Within r2SCAN meta-GGA, diffusion of the Ti vacancy along the coincidence interface of C54 TiSi2(001) with Si-terminated 3C-SiC(111) (3:7 commensurate surface cells, twist angle 10.7°, in-plane strains of 1.6% and 1% in SiC, axes chosen so that a < b < c) (remark: this method missed its lab check; an idealized interface) is found to have a segregation energy from the same defect in bulk TiSi2 (negative if bound) of -2.17 eV.